Simulation summary

PBEsol on rescaled r²SCAN geometries predicts that (001) cleavage through a layer of substitutional V on Mo sites in Mo1 Si2 (I4/mmm) (C11b structure, 2.44 V per nm² or 1 per 4 primitive cells of the plane, neutral cell, cut between atomic planes 1.33 Å apart, with Si outermost on both sides) (remark: not checked against measurements; may be of another magnetic state) has a change in rigid work of separation per V atom relative to the pure crystal of -0.05 eV, a critical stress σ$_{c}$ for rigid cleavage, estimated at the r²SCAN peak-stress opening of 34.9 GPa and a relative change in peak traction compared with the pure crystal, estimated at the r2SCAN peak opening of -2.5 %.